DFT results

When the band of the bend of OH bonded to Ga (one mode per cell) at the reacting site after the step Ga-O-H* + HfCl4 → Ga-O-HfCl3* + HCl (earlier: GaMe3 binds at O-H and loses Me as CH4, then H2O replaces the grafted group's Me with OH, releasing CH4 (twice)) on α-cristobalite SiO2(101) with 4.9 single silanols per nm² (1.6 nm² cell) is calculated with PBEsol (remark: not checked against measurements; another conformer than in r2SCAN+rVV10; the product may have lower forms), the infrared intensity per cell for polarization perpendicular to the surface is 29 km/mol.